DFT (PBE) run on Sc₂In₂AlN₅ [Imm2], +6.75% shear strain between [100] and [010] finished: mean nearest-neighbour (NN) spacing = 2.202 Å, shortest bond length from In to its first coordination sphere = 2.263 Å, longest In bond length in the first coordination shell = 2.369 Å
DFT (PBE) run on ScInGa₂O₆ [R3] finished: calculated E_g (direct) = 2.687 eV